{"formula": "DyScSe₃(111) surface", "sg": "Pnma", "xc": "DFT (r2SCAN)", "specific surface energy [J/m2]": 0.72}
{"formula": "Hg₅CdS₆(11-20) surface", "sg": "P31m", "xc": "DFT (r2SCAN)", "specific surface energy [J/m2]": 0.25}
{"formula": "KAu₄Ga₆(001) surface", "sg": "I4/mmm", "case": "terminated at a different atomic plane", "xc": "DFT (r2SCAN)", "specific surface energy [J/m2]": 0.59}
{"formula": "Nb₃W(110) surface", "sg": "Fm-3m", "xc": "DFT (r2SCAN)", "specific surface energy [J/m2]": 2.50}
{"formula": "SrAuHg₄(11-21) surface", "sg": "P-6", "xc": "DFT (r2SCAN)", "specific surface energy [J/m2]": 0.38}
{"formula": "KBi₂(110) surface", "sg": "Fd-3m", "xc": "DFT (r2SCAN)", "specific surface energy [J/m2]": 0.27}
{"formula": "NdNiGe3", "sg": "Cmmm", "case": "(100) surface, no spin", "xc": "DFT (r2SCAN)", "specific surface energy [J/m2]": 1.23}
{"formula": "LaIr₂B₂(010) surface", "sg": "Fddd", "xc": "DFT (r2SCAN)", "specific surface energy [J/m2]": 1.61}
{"formula": "ReRuOs(010) surface", "sg": "Cmcm", "xc": "DFT (r2SCAN)", "specific surface energy [J/m2]": 3.09}
{"formula": "La₂YMg₂(101) surface", "sg": "I4/mmm", "xc": "DFT-PBEsol", "specific surface energy [J/m2]": 0.97}
{"formula": "LaPd₂Cd₃(20-21) surface", "sg": "P6/mmm", "xc": "DFT-PBEsol", "specific surface energy [J/m2]": 1.01}
{"formula": "Ca₂Pb₃O₈(511) surface", "sg": "C2/m", "xc": "DFT (r2SCAN)", "specific surface energy [J/m2]": 0.62}
{"formula": "TiVC₂(10-11) surface", "sg": "P6₃/mmc", "xc": "DFT (r2SCAN)", "specific surface energy [J/m2]": 2.47}
{"formula": "Sc3GeTe2", "sg": "Immm", "case": "(130) surface", "xc": "r2SCAN+rVV10", "specific surface energy [J/m2]": 0.75}
{"formula": "MgGa₂GeN₄(110) surface", "sg": "Pmn2₁", "xc": "DFT (r2SCAN)", "specific surface energy [J/m2]": 1.73}
{"formula": "ruthenium tetraphosphide(11-3) surface", "sg": "C2/c", "xc": "DFT (r2SCAN)", "remark": "may be polar", "specific surface energy [J/m2]": 1.48}
{"formula": "Cd₄SbP₃(010) surface", "sg": "Pc", "xc": "DFT (r2SCAN)", "specific surface energy [J/m2]": 0.54}
{"formula": "mercury(I) tungstate(010) surface", "sg": "P2₁/c", "xc": "DFT (r2SCAN)", "specific surface energy [J/m2]": 0.28}
{"formula": "InGaSe₂(11-20) surface", "sg": "P6₃mc", "xc": "r2SCAN+rVV10", "specific surface energy [J/m2]": 0.75}
{"formula": "CdAlSiAs₃(102) surface", "sg": "P2₁", "xc": "DFT (r2SCAN)", "specific surface energy [J/m2]": 0.60}
{"formula": "trilithium tantalate(021) surface", "sg": "C2/m", "xc": "DFT-PBEsol", "specific surface energy [J/m2]": 0.85}
{"formula": "Tl₂Sn₂S₃(010) surface", "sg": "C2/c", "xc": "r2SCAN+rVV10", "specific surface energy [J/m2]": 0.32}
{"formula": "YCoC₂(100) surface", "sg": "Amm2", "case": "without spin polarization", "xc": "DFT (r2SCAN)", "specific surface energy [J/m2]": 1.98}
{"formula": "NaPrFeAlO₆(010) surface", "sg": "P2₁/m", "xc": "DFT (r2SCAN)", "specific surface energy [J/m2]": 1.87}
{"formula": "CsBa2Ir", "sg": "Cmcm", "case": "(001) surface", "xc": "r2SCAN+rVV10", "specific surface energy [J/m2]": 0.24}
{"formula": "TlAgS(201) surface", "sg": "Pnma", "xc": "DFT (r2SCAN)", "specific surface energy [J/m2]": 0.29}
{"formula": "antiferrodistortive strontium titanium oxide(010) surface", "xc": "r2SCAN+rVV10", "specific surface energy [J/m2]": 1.40}
{"formula": "BiIn₂Te₄(130) surface", "sg": "I4/m", "xc": "r2SCAN+rVV10", "remark": "may be polar", "specific surface energy [J/m2]": 0.36}
{"formula": "AgHg₂PO₄(100) surface", "sg": "Pbam", "xc": "DFT (r2SCAN)", "specific surface energy [J/m2]": 0.56}
{"formula": "BeSiP2", "sg": "C222", "case": "(130) surface", "xc": "DFT (r2SCAN)", "remark": "may be polar", "specific surface energy [J/m2]": 1.26}
{"formula": "YNi2InO7", "sg": "P4122", "case": "(100) surface, no spin", "xc": "r2SCAN+U", "remark": "may be polar", "specific surface energy [J/m2]": 1.70}
{"formula": "Ge₃SiO₈(02-21) surface", "sg": "P3₂21", "xc": "DFT (r2SCAN)", "specific surface energy [J/m2]": 1.26}